Computed values

According to rev-vdW-DF2, Sn2PtSe5S (Cm) has a volume per atom of 24.0 A^3/atom.
At the HISS level, the (11-20) facet of magnesium lead tin selenide MgPbSnSe3 (P3m1) (10.3 Å film) shows a CBM depth below vacuum of 3.67 eV.
At the SOGGA level, the calcium niobium boride CaNbB4 (P6/mmm) shows a N(E) within ~0.2 eV of E_F of 0.312 states/eV per atom.
According to r2SCAN+D3(BJ), 1T-SnSSe has a CBM effective mass of 0.38 m_e.
At the DFT-r2SCAN level, In3Al4As7 (Cm) shows a unit cell dimension a of 7.172 Å, a b lattice parameter of 4.141 Å and a c of 23.84 Å.
According to HSE12s, the (100) facet of intermetallic U2W (I4/mmm) (8.5 Å film) (remark: doubtful: it includes the strain energy of another functional's geometry) has a surface formation energy of 2.27 J m⁻².
At the DFT-HSE06 level, the (110) facet of intermetallic CoPt2 (I4/mmm) (7.6 Å film) shows a WF of 4.95 eV.
At the DFT-r2SCAN level, the (101) surface of CaZn4Al2 (I4/mmm) (12.3 Å film) shows a surface formation energy of 0.87 J m⁻².